{"formula": "Ca3IrAl3Si2", "sg": "P-62m", "xc": "HISS+SOC", "calculated bandgap energy [eV]": 0.00}
{"formula": "Au5Ag6Ga", "sg": "Immm", "case": "(001) surface, 17.9 Å film", "xc": "HSE06 hybrid DFT", "calculated bandgap energy [eV]": 0.00}
{"formula": "MnFeB2", "sg": "Amm2", "case": "(010) surface, 8.7 Å film", "xc": "HISS", "calculated bandgap energy [eV]": 0.00}
{"formula": "Pd5Ag", "sg": "P4/mmm", "case": "(110) surface, 11.7 Å film", "xc": "DFT (PBEsol)", "calculated bandgap energy [eV]": 0.00}
{"formula": "Ti6AuAs2(10-10) surface", "sg": "P-62m", "case": "slab thickness = 6.1 Å", "xc": "r2SCAN meta-GGA", "calculated bandgap energy [eV]": 0.00}
{"formula": "FeCo2(001) surface", "sg": "C2/m", "case": "slab thickness = 4.0 Å", "xc": "DFT (PBEsol)", "calculated bandgap energy [eV]": 0.00}
{"formula": "Mo4InGeC2(11-20) surface", "sg": "P-6m2", "case": "slab thickness = 6.2 Å", "xc": "r2SCAN meta-GGA", "calculated bandgap energy [eV]": 0.00}
{"formula": "RhAsTe", "sg": "P213", "xc": "HSE06 hybrid DFT", "calculated bandgap energy [eV]": 1.04}